Relaxed structures from a DFT study of Ir at the Σ9 (114)[1-10] symmetric tilt grain boundary in bcc Mo

They can include metastable forms and reference structures, such as a clean host or a free molecule. Learned potentials proposed many of the starting structures, and made any amorphous part.

A periodic cell (IrMo143), relaxed in r2SCAN with the first 20 atoms held:
144
Lattice="8.9117 0 0 0 9.4523 0 0 0 27.2938" pbc="T T T"
Mo 1.114 3.699 0.082
Mo 5.57 3.699 0.082
Mo 3.342 8.425 0.082
Mo 7.798 8.425 0.082
Mo 1.114 1.07 0.304
Mo 5.57 1.07 0.304
Mo 3.342 5.796 0.304
Mo 7.798 5.796 0.304
Mo 3.342 3.192 1.466
Mo 7.798 3.192 1.466
Mo 1.114 7.918 1.466
Mo 5.57 7.918 1.466
Mo 3.342 0.528 25.355
Mo 7.798 0.528 25.355
Mo 1.114 5.255 25.355
Mo 5.57 5.255 25.355
Mo 3.342 3.078 26.033
Mo 7.798 3.078 26.033
Mo 1.114 7.804 26.033
Mo 5.57 7.804 26.033
Mo 3.343 0.626 2.093
Mo 7.798 0.625 2.094
Mo 1.115 5.351 2.091
Mo 5.571 5.352 2.09
Mo 1.116 2.663 2.866
Mo 5.572 2.662 2.866
Mo 3.343 7.388 2.865
Mo 7.8 7.388 2.866
Mo 1.116 0.062 3.561
Mo 5.572 0.062 3.561
Mo 3.344 4.788 3.563
Mo 7.801 4.787 3.564
Mo 3.344 2.13 4.357
Mo 7.8 2.13 4.356
Mo 1.116 6.859 4.357
Mo 5.571 6.858 4.354
Mo 1.116 4.254 5.056
Mo 5.572 4.256 5.053
Mo 3.344 8.981 5.057
Mo 7.8 8.981 5.057
Mo 1.116 1.625 5.823
Mo 5.572 1.625 5.822
Mo 3.344 6.349 5.82
Mo 7.801 6.349 5.821
Mo 3.344 3.734 6.54
Mo 7.799 3.734 6.54
Mo 1.117 8.461 6.531
Mo 5.572 8.461 6.535
Mo 3.342 1.089 7.335
Mo 7.802 1.09 7.334
Mo 1.116 5.817 7.331
Mo 5.571 5.819 7.329
Mo 1.115 3.202 8.044
Mo 5.571 3.206 8.024
Mo 3.344 7.932 8.038
Mo 7.798 7.932 8.038
Mo 1.115 0.578 8.802
Mo 5.57 0.58 8.791
Mo 3.345 5.3 8.791
Mo 7.796 5.3 8.791
Mo 3.345 2.692 9.521
Mo 7.797 2.692 9.521
Mo 1.116 7.412 9.488
Mo 5.572 7.427 9.508
Mo 3.338 0.035 10.313
Mo 7.805 0.035 10.312
Mo 1.115 4.754 10.299
Mo 5.572 4.769 10.295
Mo 1.116 2.156 11.039
Mo 5.572 2.173 10.981
Mo 3.34 6.894 11.004
Mo 7.804 6.894 11.003
Mo 3.344 4.191 11.727
Mo 7.799 4.192 11.727
Mo 1.116 8.916 11.729
Mo 5.572 8.924 11.718
Mo 3.355 1.659 12.412
Mo 7.791 1.66 12.411
Mo 1.117 6.373 12.382
Mo 5.573 6.383 12.388
Ir 1.117 1 13.731
Mo 5.573 1.047 13.734
Mo 3.333 5.756 13.734
Mo 7.812 5.756 13.733
Mo 1.112 3.697 13.851
Mo 3.27 8.425 13.924
Mo 7.869 8.425 13.922
Mo 5.57 3.678 13.955
Mo 3.35 1.552 15.092
Mo 7.794 1.552 15.091
Mo 1.115 6.291 15.123
Mo 5.571 6.286 15.098
Mo 3.342 4.109 15.728
Mo 7.799 4.109 15.727
Mo 1.115 8.84 15.735
Mo 5.571 8.844 15.732
Mo 1.115 2.07 16.462
Mo 5.571 2.078 16.525
Mo 3.338 6.807 16.499
Mo 7.804 6.807 16.499
Mo 1.115 4.665 17.197
Mo 5.571 4.676 17.193
Mo 3.34 9.397 17.192
Mo 7.801 9.397 17.192
Mo 3.347 2.597 17.98
Mo 7.796 2.597 17.98
Mo 1.115 7.314 18.016
Mo 5.571 7.329 17.991
Mo 1.115 0.478 18.688
Mo 5.571 0.477 18.695
Mo 3.345 5.197 18.694
Mo 7.797 5.197 18.694
Mo 1.115 3.099 19.447
Mo 5.571 3.104 19.467
Mo 3.344 7.829 19.455
Mo 7.799 7.829 19.455
Mo 3.342 0.992 20.169
Mo 7.8 0.992 20.169
Mo 1.115 5.716 20.171
Mo 5.571 5.719 20.17
Mo 3.344 3.634 20.962
Mo 7.798 3.634 20.962
Mo 1.115 8.362 20.972
Mo 5.571 8.362 20.968
Mo 1.115 1.522 21.673
Mo 5.571 1.52 21.673
Mo 3.343 6.246 21.674
Mo 7.799 6.246 21.674
Mo 1.115 4.145 22.425
Mo 5.571 4.145 22.429
Mo 3.343 8.871 22.426
Mo 7.8 8.871 22.426
Mo 3.342 2.023 23.145
Mo 7.799 2.023 23.146
Mo 5.571 6.75 23.146
Mo 1.115 6.751 23.144
Mo 3.342 4.682 23.933
Mo 7.8 4.682 23.933
Mo 1.115 9.409 23.936
Mo 5.571 9.408 23.936
Mo 1.115 2.558 24.646
Mo 5.571 2.558 24.645
Mo 3.342 7.283 24.646
Mo 7.799 7.284 24.646

A periodic cell (IrMo143), relaxed in r2SCAN with the first 20 atoms held:
144
Lattice="8.9117 0 0 0 9.4523 0 0 0 27.2938" pbc="T T T"
Mo 1.114 3.699 0.082
Mo 5.57 3.699 0.082
Mo 3.342 8.425 0.082
Mo 7.798 8.425 0.082
Mo 1.114 1.07 0.304
Mo 5.57 1.07 0.304
Mo 3.342 5.796 0.304
Mo 7.798 5.796 0.304
Mo 3.342 3.192 1.466
Mo 7.798 3.192 1.466
Mo 1.114 7.918 1.466
Mo 5.57 7.918 1.466
Mo 3.342 0.528 25.355
Mo 7.798 0.528 25.355
Mo 1.114 5.255 25.355
Mo 5.57 5.255 25.355
Mo 3.342 3.078 26.033
Mo 7.798 3.078 26.033
Mo 1.114 7.804 26.033
Mo 5.57 7.804 26.033
Mo 3.342 0.625 2.093
Mo 7.797 0.625 2.092
Mo 1.114 5.352 2.088
Mo 5.569 5.352 2.088
Mo 1.115 2.662 2.867
Mo 5.57 2.662 2.866
Mo 3.342 7.388 2.866
Mo 7.798 7.388 2.868
Mo 1.115 0.062 3.561
Mo 5.57 0.062 3.561
Mo 3.342 4.787 3.564
Mo 7.798 4.788 3.561
Mo 3.342 2.131 4.354
Mo 7.798 2.131 4.352
Mo 1.114 6.858 4.351
Mo 5.57 6.859 4.351
Mo 1.114 4.256 5.052
Mo 5.57 4.256 5.053
Mo 3.342 8.981 5.057
Mo 7.798 8.982 5.056
Mo 1.116 1.623 5.824
Mo 5.568 1.623 5.823
Mo 3.341 6.349 5.823
Mo 7.798 6.35 5.823
Mo 3.341 3.736 6.54
Mo 7.797 3.735 6.533
Mo 1.114 8.463 6.533
Mo 5.569 8.463 6.533
Mo 3.341 1.089 7.329
Mo 7.797 1.09 7.323
Mo 1.114 5.822 7.318
Mo 5.568 5.822 7.318
Mo 1.113 3.206 8.027
Mo 5.569 3.206 8.028
Mo 3.341 7.933 8.042
Mo 7.796 7.932 8.035
Mo 1.113 0.573 8.805
Mo 5.566 0.574 8.805
Mo 3.34 5.299 8.801
Mo 7.796 5.303 8.799
Mo 3.34 2.689 9.52
Mo 7.796 2.695 9.496
Mo 1.115 7.425 9.501
Mo 5.565 7.425 9.501
Mo 3.341 0.038 10.315
Mo 7.796 0.035 10.287
Mo 1.112 4.774 10.281
Mo 5.567 4.774 10.281
Mo 1.117 2.16 10.989
Mo 5.562 2.161 10.99
Mo 3.34 6.892 11.005
Mo 7.796 6.906 11.001
Mo 7.796 4.193 11.741
Mo 3.34 4.198 11.751
Mo 1.122 8.941 11.78
Mo 5.559 8.941 11.781
Mo 7.797 1.61 12.357
Mo 1.107 6.365 12.388
Mo 5.575 6.364 12.388
Mo 3.34 1.663 12.468
Mo 1.046 3.74 13.442
Mo 5.631 3.742 13.439
Mo 3.339 8.424 13.524
Mo 1.117 1.124 13.765
Mo 5.567 1.123 13.764
Mo 3.341 5.778 13.782
Mo 7.798 5.791 13.772
Mo 7.793 8.451 13.914
Mo 7.797 1.608 15.102
Mo 1.122 6.308 15.126
Mo 5.561 6.307 15.127
Ir 3.343 1.401 15.213
Mo 3.34 4.059 15.685
Mo 1.125 8.87 15.743
Mo 5.556 8.869 15.742
Mo 7.796 4.154 15.779
Mo 1.075 2.096 16.495
Mo 5.607 2.096 16.496
Mo 3.34 6.82 16.51
Mo 7.797 6.822 16.503
Mo 1.128 4.675 17.184
Mo 5.553 4.675 17.184
Mo 7.797 9.416 17.189
Mo 3.34 9.357 17.273
Mo 3.341 2.591 17.96
Mo 7.797 2.626 18.013
Mo 1.108 7.339 17.997
Mo 5.574 7.339 17.996
Mo 1.114 0.486 18.702
Mo 5.567 0.486 18.701
Mo 3.341 5.199 18.685
Mo 7.797 5.218 18.714
Mo 1.115 3.111 19.452
Mo 5.566 3.111 19.453
Mo 3.341 7.824 19.479
Mo 7.797 7.841 19.461
Mo 3.341 1 20.177
Mo 7.797 1 20.171
Mo 1.113 5.718 20.167
Mo 5.569 5.718 20.167
Mo 3.342 3.633 20.957
Mo 7.798 3.641 20.975
Mo 1.113 8.366 20.971
Mo 5.57 8.367 20.971
Mo 1.114 1.526 21.675
Mo 5.57 1.526 21.675
Mo 3.342 6.247 21.672
Mo 7.798 6.254 21.679
Mo 1.114 4.149 22.426
Mo 5.57 4.149 22.426
Mo 3.342 8.875 22.432
Mo 7.798 8.876 22.431
Mo 3.342 2.027 23.147
Mo 7.798 2.027 23.146
Mo 1.115 6.751 23.146
Mo 5.569 6.751 23.146
Mo 3.343 4.684 23.933
Mo 7.799 4.686 23.939
Mo 1.115 9.412 23.937
Mo 5.571 9.412 23.937
Mo 1.115 2.56 24.647
Mo 5.57 2.56 24.647
Mo 3.343 7.285 24.647
Mo 7.799 7.287 24.65

A periodic cell (IrMo143), relaxed in r2SCAN with the first 20 atoms held:
144
Lattice="8.9117 0 0 0 9.4523 0 0 0 27.2938" pbc="T T T"
Mo 1.114 3.699 0.082
Mo 5.57 3.699 0.082
Mo 3.342 8.425 0.082
Mo 7.798 8.425 0.082
Mo 1.114 1.07 0.304
Mo 5.57 1.07 0.304
Mo 3.342 5.796 0.304
Mo 7.798 5.796 0.304
Mo 3.342 3.192 1.466
Mo 7.798 3.192 1.466
Mo 1.114 7.918 1.466
Mo 5.57 7.918 1.466
Mo 3.342 0.528 25.355
Mo 7.798 0.528 25.355
Mo 1.114 5.255 25.355
Mo 5.57 5.255 25.355
Mo 3.342 3.078 26.033
Mo 7.798 3.078 26.033
Mo 1.114 7.804 26.033
Mo 5.57 7.804 26.033
Mo 3.341 0.617 2.089
Mo 7.797 0.617 2.089
Mo 1.113 5.343 2.089
Mo 5.569 5.343 2.088
Mo 1.114 2.647 2.861
Mo 5.57 2.647 2.861
Mo 3.342 7.374 2.862
Mo 7.798 7.373 2.861
Mo 1.114 0.043 3.56
Mo 5.57 0.043 3.56
Mo 3.342 4.769 3.56
Mo 7.798 4.769 3.559
Mo 3.342 2.107 4.347
Mo 7.798 2.108 4.345
Mo 1.114 6.834 4.345
Mo 5.57 6.834 4.345
Mo 1.115 4.227 5.048
Mo 5.569 4.227 5.047
Mo 3.342 8.952 5.049
Mo 7.798 8.953 5.048
Mo 1.114 1.59 5.816
Mo 5.569 1.59 5.816
Mo 3.341 6.317 5.818
Mo 7.797 6.318 5.815
Mo 3.341 3.698 6.528
Mo 7.797 3.699 6.527
Mo 1.113 8.425 6.53
Mo 5.569 8.425 6.529
Mo 3.341 1.048 7.314
Mo 7.796 1.048 7.311
Mo 1.114 5.777 7.308
Mo 5.567 5.777 7.308
Mo 1.113 3.157 8.022
Mo 5.568 3.157 8.022
Mo 3.341 7.883 8.028
Mo 7.796 7.883 8.023
Mo 1.112 0.519 8.795
Mo 5.568 0.519 8.794
Mo 3.34 5.247 8.795
Mo 7.796 5.248 8.788
Mo 3.34 2.638 9.496
Mo 7.796 2.635 9.49
Mo 1.113 7.363 9.497
Mo 5.567 7.363 9.497
Mo 1.114 4.711 10.27
Mo 5.567 4.711 10.27
Mo 3.34 9.43 10.287
Mo 7.796 9.428 10.279
Mo 1.114 2.1 10.981
Mo 5.566 2.1 10.982
Mo 3.341 6.827 10.99
Mo 7.797 6.827 10.984
Mo 7.797 4.13 11.72
Mo 3.341 4.134 11.756
Mo 1.11 8.851 11.758
Mo 5.572 8.851 11.757
Mo 3.341 1.547 12.379
Mo 7.797 1.544 12.376
Mo 1.099 6.274 12.387
Mo 5.584 6.274 12.387
Mo 1.129 3.655 13.428
Mo 5.552 3.654 13.43
Mo 7.795 8.339 13.504
Mo 3.339 8.39 13.529
Mo 1.099 1.038 13.771
Mo 5.586 1.037 13.771
Mo 7.798 5.686 13.777
Mo 3.343 5.756 13.778
Mo 3.342 1.643 15.111
Mo 7.798 1.675 15.094
Mo 1.101 6.332 15.118
Mo 5.583 6.332 15.117
Mo 3.341 4.186 15.819
Ir 7.795 4.176 15.846
Mo 1.105 8.903 15.775
Mo 5.578 8.903 15.776
Mo 1.097 2.169 16.493
Mo 5.585 2.17 16.492
Mo 3.341 6.869 16.484
Mo 7.797 6.921 16.487
Mo 3.341 0.023 17.187
Mo 7.796 0.032 17.191
Mo 1.121 4.746 17.208
Mo 5.561 4.746 17.208
Mo 7.797 2.623 18.05
Mo 3.341 2.671 17.995
Mo 1.111 7.395 17.993
Mo 5.571 7.395 17.993
Mo 1.119 0.535 18.708
Mo 5.563 0.535 18.709
Mo 3.341 5.271 18.73
Mo 7.797 5.253 18.691
Mo 1.111 3.151 19.468
Mo 5.572 3.151 19.467
Mo 3.341 7.876 19.458
Mo 7.798 7.877 19.454
Mo 3.341 1.036 20.169
Mo 7.797 1.027 20.182
Mo 1.109 5.762 20.167
Mo 5.573 5.763 20.167
Mo 3.342 3.675 20.972
Mo 7.798 3.672 20.976
Mo 1.115 8.4 20.971
Mo 5.569 8.4 20.971
Mo 1.115 1.556 21.68
Mo 5.57 1.556 21.681
Mo 3.342 6.287 21.684
Mo 7.798 6.279 21.668
Mo 1.115 4.174 22.432
Mo 5.57 4.174 22.432
Mo 3.342 8.9 22.425
Mo 7.798 8.898 22.429
Mo 3.342 2.046 23.148
Mo 7.798 2.045 23.147
Mo 1.115 6.771 23.146
Mo 5.569 6.771 23.146
Mo 3.343 4.699 23.94
Mo 7.799 4.699 23.941
Mo 1.115 9.425 23.942
Mo 5.57 9.425 23.941
Mo 1.115 2.569 24.649
Mo 5.571 2.569 24.65
Mo 7.798 7.296 24.646
Mo 3.343 7.296 24.651

A periodic cell (IrMo143), relaxed in r2SCAN with the first 20 atoms held:
144
Lattice="8.9117 0 0 0 9.4523 0 0 0 27.2938" pbc="T T T"
Mo 1.114 3.699 0.082
Mo 5.57 3.699 0.082
Mo 3.342 8.425 0.082
Mo 7.798 8.425 0.082
Mo 1.114 1.07 0.304
Mo 5.57 1.07 0.304
Mo 3.342 5.796 0.304
Mo 7.798 5.796 0.304
Mo 3.342 3.192 1.466
Mo 7.798 3.192 1.466
Mo 1.114 7.918 1.466
Mo 5.57 7.918 1.466
Mo 3.342 0.528 25.355
Mo 7.798 0.528 25.355
Mo 1.114 5.255 25.355
Mo 5.57 5.255 25.355
Mo 3.342 3.078 26.033
Mo 7.798 3.078 26.033
Mo 1.114 7.804 26.033
Mo 5.57 7.804 26.033
Mo 3.342 0.624 2.09
Mo 7.798 0.623 2.09
Mo 1.115 5.349 2.093
Mo 5.569 5.349 2.093
Mo 1.115 2.659 2.864
Mo 5.571 2.658 2.864
Mo 3.343 7.384 2.864
Mo 7.799 7.386 2.863
Mo 1.115 0.058 3.56
Mo 5.571 0.058 3.56
Mo 3.343 4.783 3.564
Mo 7.798 4.784 3.56
Mo 3.342 2.126 4.353
Mo 7.798 2.125 4.353
Mo 1.114 6.851 4.353
Mo 5.569 6.851 4.353
Mo 1.113 4.248 5.055
Mo 5.571 4.248 5.055
Mo 3.342 8.974 5.051
Mo 7.798 8.975 5.051
Mo 1.114 1.616 5.819
Mo 5.569 1.616 5.819
Mo 3.342 6.337 5.822
Mo 7.798 6.344 5.817
Mo 3.341 3.72 6.544
Mo 7.797 3.728 6.527
Mo 1.113 8.451 6.531
Mo 5.569 8.452 6.53
Mo 3.34 1.081 7.324
Mo 7.797 1.081 7.324
Mo 1.113 5.803 7.327
Mo 5.567 5.803 7.326
Mo 1.114 3.194 8.035
Mo 5.566 3.194 8.034
Mo 3.34 7.91 8.02
Mo 7.796 7.922 8.031
Mo 1.113 0.565 8.791
Mo 5.566 0.565 8.791
Mo 3.34 5.28 8.804
Mo 7.795 5.295 8.78
Mo 3.34 2.666 9.531
Mo 7.796 2.695 9.483
Mo 1.111 7.412 9.503
Mo 5.569 7.413 9.503
Mo 3.34 9.442 10.25
Mo 7.796 0.027 10.3
Mo 1.125 4.746 10.303
Mo 5.555 4.746 10.303
Mo 1.074 2.155 10.996
Mo 5.608 2.156 10.996
Mo 3.341 6.891 10.994
Mo 7.795 6.891 11.002
Mo 7.796 4.197 11.698
Mo 1.125 8.919 11.725
Mo 5.553 8.92 11.723
Mo 3.339 4.127 11.77
Ir 3.342 1.528 12.329
Mo 7.796 1.65 12.383
Mo 1.116 6.359 12.375
Mo 5.564 6.359 12.375
Mo 1.11 1.078 13.723
Mo 5.572 1.075 13.724
Mo 3.34 5.765 13.712
Mo 7.796 5.767 13.716
Mo 7.794 8.431 13.884
Mo 1.063 3.707 14.026
Mo 5.609 3.704 14.029
Mo 3.337 8.399 13.977
Mo 3.339 1.597 15.044
Mo 7.795 1.563 15.123
Mo 1.109 6.297 15.109
Mo 5.567 6.297 15.109
Mo 3.338 4.135 15.74
Mo 7.794 4.133 15.741
Mo 1.115 8.873 15.709
Mo 5.561 8.873 15.711
Mo 1.117 2.09 16.501
Mo 5.56 2.091 16.501
Mo 3.338 6.821 16.498
Mo 7.794 6.824 16.5
Mo 1.111 4.694 17.211
Mo 5.565 4.695 17.211
Mo 3.339 9.419 17.187
Mo 7.794 9.415 17.198
Mo 3.339 2.611 17.982
Mo 7.795 2.617 18.001
Mo 1.113 7.346 17.996
Mo 5.565 7.346 17.996
Mo 1.113 0.491 18.689
Mo 5.565 0.491 18.689
Mo 3.339 5.217 18.696
Mo 7.795 5.218 18.697
Mo 1.113 3.117 19.462
Mo 5.567 3.117 19.462
Mo 3.34 7.844 19.455
Mo 7.796 7.845 19.458
Mo 3.34 1.003 20.172
Mo 7.796 1.003 20.173
Mo 1.111 5.733 20.177
Mo 5.569 5.734 20.177
Mo 3.341 3.646 20.964
Mo 7.796 3.647 20.969
Mo 1.113 8.373 20.969
Mo 5.569 8.373 20.969
Mo 1.113 1.53 21.673
Mo 5.568 1.53 21.672
Mo 3.341 6.256 21.674
Mo 7.796 6.257 21.674
Mo 1.113 4.154 22.429
Mo 5.569 4.154 22.429
Mo 3.341 8.88 22.426
Mo 7.797 8.88 22.427
Mo 3.341 2.03 23.147
Mo 7.797 2.029 23.147
Mo 1.114 6.757 23.147
Mo 5.569 6.757 23.147
Mo 3.342 4.687 23.934
Mo 7.798 4.688 23.936
Mo 1.115 9.414 23.936
Mo 5.569 9.414 23.937
Mo 1.115 2.562 24.646
Mo 5.57 2.562 24.645
Mo 3.342 7.287 24.646
Mo 7.798 7.288 24.646

A periodic cell (IrMo143), relaxed in r2SCAN with the first 20 atoms held:
144
Lattice="8.9117 0 0 0 9.4523 0 0 0 27.2938" pbc="T T T"
Mo 1.114 3.699 0.082
Mo 5.57 3.699 0.082
Mo 3.342 8.425 0.082
Mo 7.798 8.425 0.082
Mo 1.114 1.07 0.304
Mo 5.57 1.07 0.304
Mo 3.342 5.796 0.304
Mo 7.798 5.796 0.304
Mo 3.342 3.192 1.466
Mo 7.798 3.192 1.466
Mo 1.114 7.918 1.466
Mo 5.57 7.918 1.466
Mo 3.342 0.528 25.355
Mo 7.798 0.528 25.355
Mo 1.114 5.255 25.355
Mo 5.57 5.255 25.355
Mo 3.342 3.078 26.033
Mo 7.798 3.078 26.033
Mo 1.114 7.804 26.033
Mo 5.57 7.804 26.033
Mo 3.342 0.627 2.091
Mo 7.798 0.627 2.088
Mo 1.114 5.354 2.087
Mo 5.569 5.354 2.087
Mo 1.115 2.665 2.862
Mo 5.571 2.665 2.862
Mo 3.343 7.392 2.862
Mo 7.799 7.392 2.864
Mo 1.115 0.066 3.556
Mo 5.571 0.066 3.556
Mo 3.342 4.792 3.557
Mo 7.798 4.794 3.556
Mo 3.342 2.137 4.349
Mo 7.798 2.137 4.35
Mo 1.115 6.863 4.352
Mo 5.568 6.863 4.351
Mo 1.115 4.263 5.048
Mo 5.569 4.264 5.048
Mo 3.342 8.989 5.055
Mo 7.798 8.987 5.051
Mo 1.114 1.633 5.814
Mo 5.569 1.633 5.814
Mo 3.342 6.363 5.811
Mo 7.798 6.355 5.826
Mo 3.341 3.746 6.528
Mo 7.797 3.744 6.523
Mo 1.114 8.471 6.53
Mo 5.569 8.471 6.53
Mo 3.34 1.103 7.324
Mo 7.796 1.094 7.31
Mo 1.109 5.828 7.325
Mo 5.572 5.828 7.326
Mo 1.109 3.217 8.022
Mo 5.571 3.217 8.022
Mo 3.34 7.94 8.032
Mo 7.796 7.94 8.037
Mo 1.118 0.592 8.784
Mo 5.561 0.591 8.784
Mo 3.34 5.327 8.763
Mo 7.795 5.308 8.803
Mo 7.796 2.668 9.443
Mo 3.34 2.718 9.502
Mo 1.111 7.442 9.502
Mo 5.57 7.442 9.503
Mo 3.34 0.069 10.302
Mo 7.796 0.076 10.294
Mo 1.117 4.791 10.282
Mo 5.563 4.79 10.282
Mo 1.095 2.21 11.001
Mo 5.586 2.21 11
Mo 3.341 6.908 11.008
Mo 7.796 6.958 11.007
Ir 7.797 4.198 11.642
Mo 3.34 4.216 11.668
Mo 1.103 8.932 11.707
Mo 5.577 8.932 11.706
Mo 3.341 1.667 12.386
Mo 7.797 1.692 12.403
Mo 1.101 6.359 12.38
Mo 5.581 6.358 12.38
Mo 1.097 1.027 13.719
Mo 5.583 1.026 13.718
Mo 3.341 5.746 13.712
Mo 7.796 5.678 13.712
Mo 7.792 8.325 13.996
Mo 3.337 8.376 13.964
Mo 1.126 3.638 14.062
Mo 5.549 3.638 14.062
Mo 3.338 1.511 15.114
Mo 7.794 1.509 15.116
Mo 1.095 6.239 15.105
Mo 5.581 6.239 15.106
Mo 3.337 4.092 15.731
Mo 1.106 8.81 15.73
Mo 5.569 8.81 15.73
Mo 7.793 4.089 15.765
Mo 5.564 2.05 16.512
Mo 1.111 2.05 16.512
Mo 3.338 6.776 16.504
Mo 7.794 6.776 16.511
Mo 1.111 4.656 17.22
Mo 5.565 4.656 17.221
Mo 3.338 9.376 17.204
Mo 7.794 9.374 17.211
Mo 3.339 2.581 17.999
Mo 7.795 2.578 18.005
Mo 1.112 7.306 17.998
Mo 5.566 7.306 17.998
Mo 1.111 0.456 18.699
Mo 5.566 0.455 18.699
Mo 3.339 5.184 18.698
Mo 7.795 5.186 18.705
Mo 1.113 3.086 19.468
Mo 5.567 3.086 19.468
Mo 3.34 7.812 19.463
Mo 7.796 7.813 19.467
Mo 3.34 0.976 20.179
Mo 7.796 0.976 20.183
Mo 1.113 5.705 20.185
Mo 5.567 5.705 20.185
Mo 3.34 3.623 20.972
Mo 7.796 3.623 20.973
Mo 1.113 8.349 20.971
Mo 5.569 8.349 20.971
Mo 1.113 1.51 21.679
Mo 5.568 1.509 21.68
Mo 3.341 6.237 21.677
Mo 7.796 6.237 21.68
Mo 1.114 4.136 22.433
Mo 5.568 4.136 22.433
Mo 3.341 8.862 22.431
Mo 7.797 8.862 22.432
Mo 3.341 2.017 23.15
Mo 7.797 2.017 23.15
Mo 1.113 6.743 23.151
Mo 5.569 6.744 23.151
Mo 3.342 4.677 23.937
Mo 7.798 4.677 23.938
Mo 1.114 9.404 23.937
Mo 5.57 9.403 23.937
Mo 1.115 2.554 24.648
Mo 5.57 2.554 24.649
Mo 3.343 7.28 24.647
Mo 7.799 7.28 24.649

A periodic cell (IrMo143), relaxed in r2SCAN with the first 20 atoms held:
144
Lattice="8.9117 0 0 0 9.4523 0 0 0 27.2938" pbc="T T T"
Mo 1.114 3.699 0.082
Mo 5.57 3.699 0.082
Mo 3.342 8.425 0.082
Mo 7.798 8.425 0.082
Mo 1.114 1.07 0.304
Mo 5.57 1.07 0.304
Mo 3.342 5.796 0.304
Mo 7.798 5.796 0.304
Mo 3.342 3.192 1.466
Mo 7.798 3.192 1.466
Mo 1.114 7.918 1.466
Mo 5.57 7.918 1.466
Mo 3.342 0.528 25.355
Mo 7.798 0.528 25.355
Mo 1.114 5.255 25.355
Mo 5.57 5.255 25.355
Mo 3.342 3.078 26.033
Mo 7.798 3.078 26.033
Mo 1.114 7.804 26.033
Mo 5.57 7.804 26.033
Mo 3.342 0.617 2.091
Mo 7.798 0.617 2.091
Mo 1.113 5.343 2.089
Mo 5.569 5.343 2.089
Mo 1.115 2.648 2.862
Mo 5.57 2.648 2.862
Mo 3.342 7.375 2.863
Mo 7.798 7.374 2.863
Mo 1.114 0.045 3.561
Mo 5.57 0.045 3.56
Mo 3.343 4.77 3.56
Mo 7.798 4.77 3.56
Mo 3.342 2.11 4.349
Mo 7.798 2.109 4.348
Mo 1.114 6.836 4.347
Mo 5.57 6.837 4.347
Mo 1.114 4.23 5.048
Mo 5.57 4.23 5.049
Mo 3.342 8.955 5.052
Mo 7.799 8.955 5.052
Mo 1.114 1.592 5.817
Mo 5.57 1.592 5.817
Mo 3.341 6.32 5.819
Mo 7.797 6.32 5.819
Mo 3.342 3.702 6.529
Mo 7.797 3.702 6.529
Mo 1.113 8.428 6.529
Mo 5.569 8.428 6.53
Mo 3.341 1.051 7.318
Mo 7.797 1.051 7.318
Mo 1.113 5.782 7.312
Mo 5.569 5.78 7.314
Mo 1.113 3.164 8.023
Mo 5.568 3.162 8.022
Mo 3.341 7.887 8.032
Mo 7.796 7.887 8.032
Mo 1.112 0.523 8.795
Mo 5.568 0.524 8.794
Mo 3.341 5.254 8.794
Mo 7.794 5.253 8.794
Mo 3.341 2.643 9.494
Mo 7.795 2.643 9.494
Mo 1.112 7.37 9.497
Mo 5.568 7.371 9.501
Mo 1.112 4.717 10.271
Mo 5.568 4.716 10.284
Mo 3.339 9.432 10.291
Mo 7.797 9.432 10.291
Mo 1.112 2.105 10.979
Mo 5.568 2.103 10.976
Mo 3.341 6.833 10.996
Mo 7.795 6.833 10.996
Mo 3.343 4.135 11.74
Mo 7.795 4.135 11.739
Mo 1.113 8.862 11.764
Mo 5.569 8.861 11.754
Mo 3.347 1.563 12.376
Mo 7.791 1.564 12.376
Mo 1.113 6.286 12.383
Mo 5.569 6.297 12.395
Mo 1.112 3.672 13.403
Mo 5.567 3.659 13.512
Mo 3.32 8.384 13.622
Mo 7.813 8.384 13.634
Mo 1.115 1.049 13.755
Mo 5.571 1.034 13.756
Mo 3.346 5.735 13.779
Mo 7.794 5.735 13.779
Mo 3.34 1.641 15.114
Mo 7.8 1.642 15.114
Mo 1.114 6.316 15.105
Mo 5.57 6.331 15.127
Mo 1.113 8.865 15.739
Mo 3.347 4.171 15.794
Mo 7.79 4.172 15.794
Mo 5.569 8.88 15.766
Mo 1.112 2.143 16.476
Mo 5.568 2.147 16.484
Mo 3.325 6.836 16.515
Mo 7.812 6.835 16.515
Mo 3.339 0.005 17.182
Mo 7.798 0.005 17.181
Ir 1.113 4.747 17.242
Mo 5.568 4.726 17.205
Mo 3.319 2.685 17.998
Mo 7.819 2.685 17.998
Mo 1.113 7.419 17.995
Mo 5.569 7.393 17.993
Mo 1.113 0.548 18.692
Mo 5.568 0.547 18.696
Mo 3.373 5.267 18.741
Mo 7.764 5.267 18.741
Mo 1.113 3.124 19.498
Mo 5.569 3.145 19.463
Mo 3.338 7.879 19.458
Mo 7.8 7.879 19.458
Mo 1.113 5.748 20.134
Mo 3.342 1.03 20.164
Mo 7.795 1.03 20.165
Mo 5.569 5.767 20.185
Mo 3.339 3.672 20.974
Mo 7.8 3.672 20.974
Mo 1.114 8.396 20.963
Mo 5.57 8.399 20.967
Mo 1.113 1.545 21.685
Mo 5.57 1.557 21.679
Mo 3.341 6.284 21.68
Mo 7.798 6.284 21.679
Mo 1.114 4.17 22.429
Mo 5.57 4.171 22.43
Mo 3.342 8.898 22.428
Mo 7.798 8.897 22.428
Mo 3.343 2.043 23.146
Mo 7.797 2.043 23.146
Mo 1.114 6.766 23.132
Mo 5.569 6.772 23.149
Mo 3.342 4.698 23.942
Mo 7.799 4.699 23.942
Mo 1.115 9.423 23.937
Mo 5.57 9.424 23.937
Mo 1.115 2.567 24.649
Mo 5.571 2.568 24.65
Mo 3.342 7.295 24.651
Mo 7.799 7.295 24.652
